{"formula": "tetragonal MgLa2ZrO", "sg": "P4/mmm", "xc": "AM05", "DOS within ~0.4 eV of E_F [states/eV per atom]": 0.918}
{"formula": "ZrGe5Ta2C2", "sg": "I4/mmm", "xc": "HISS", "DOS within ~0.4 eV of E_F [states/eV per atom]": 0.555}
{"formula": "monoclinic TaPTe", "sg": "C2/m", "xc": "PBEsol", "remark": "doubtful: it relaxed to a cell whose proportions differ from the given one's by over 8%", "DOS within ~0.4 eV of E_F [states/eV per atom]": 0.457, "max. Γ phonon freq. (computed cell) [cm⁻¹]": 333.6}
{"formula": "monoclinic Ba2MgCdAu4Zn4", "sg": "C2/m", "case": "on the lattice of Ba2MgInAu4Zn4", "xc": "HSE06", "DOS within ~0.4 eV of E_F [states/eV per atom]": 0.390}
{"formula": "tetragonal Pd5Pb7", "sg": "I4mm", "case": "on the lattice of Pd5Sn7", "xc": "SG4", "DOS within ~0.4 eV of E_F [states/eV per atom]": 0.420}
{"formula": "monoclinic YZrSn2", "sg": "Pm", "xc": "HSE06", "DOS within ~0.4 eV of E_F [states/eV per atom]": 0.354, "max. Γ phonon freq. (computed cell) [cm⁻¹]": 212.8}
{"formula": "orthorhombic BaAgGe3", "sg": "Fmm2", "xc": "optB88-vdW", "DOS within ~0.4 eV of E_F [states/eV per atom]": 0.345}
{"formula": "Cu2AuSbSe4", "sg": "I-42m", "xc": "r2SCAN", "DOS within ~0.4 eV of E_F [states/eV per atom]": 0.309, "max. Γ phonon freq. (computed cell) [cm⁻¹]": 210.2}